DFT results

[EAM (force field)] AgFePt6 [#123]: lowest zone-centre optic mode frequency (negative when imaginary) = 76.19 cm^-1